Simulation summary

FeCo<sub>2</sub>Ni<sub>9</sub> in #123; optPBE-vdW; total magnetic moment per atom 0.95 μB per atom
MnNi<sub>7</sub> in #187; r²SCAN; total magnetic moment per atom 1.10 μB per atom
Co<sub>2</sub>Pd<sub>6</sub>Ni in #69, under biaxial strain of +1.5% in the (001) plane, other dimensions fixed; GGA-PBEsol; total magnetic moment per atom 0.76 μB per atom
PtCoNi in P3m1; LDA; total magnetic moment per atom 0.90 μB per atom
Fe<sub>2</sub>B in #140, (001) in-plane biaxial strain of -1.2%; GGA-PBEsol; total magnetic moment per atom 1.06 μB per atom [measured: unstrained Fe2B (CuAl2 type, I4/mcm): saturation moment per atom 1.27 μB]
Sr<sub>2</sub>FeCuO<sub>4</sub> in #12, pressurized to 3 GPa; r²SCAN; total magnetic moment per atom 0.00 μB per atom
CrPd<sub>5</sub>P in #123; r²SCAN; total magnetic moment per atom 0.51 μB per atom
Co4Pt5Ni in P2/m; r²SCAN; total magnetic moment per atom 1.09 μB per atom
Cr3Co in Pm-3n; r²SCAN; total magnetic moment per atom 0.69 μB per atom
Tl4RuO4 in C2/m; GGA-PBEsol; total magnetic moment per atom 0.22 μB per atom
Fe<sub>4</sub>Co<sub>2</sub>PtNi<sub>3</sub> in #38, pressurized to 3 GPa; r²SCAN; total magnetic moment per atom 1.76 μB per atom
Fe<sub>2</sub>Pd<sub>3</sub>Ni<sub>3</sub> in #47, (001) in-plane biaxial strain of -3%; HISS; total magnetic moment per atom 1.25 μB per atom